Simulation summary

At the PET-OMAD-S (machine-learned potential) level, Rh2LaAs2 (P4/nmm, tetragonal) (-1.5% biaxial strain in the (001) plane) shows an energy relative to the unstrained cell of 4.510 meV/atom and a mean in-plane stress, positive in tension of -2.486 GPa.
At the SevenNet-0 (machine-learned potential) level, HfVTi2O8 (Cmm2) (remark: without LO-TO splitting) shows a top optical phonon of 761 cm-1.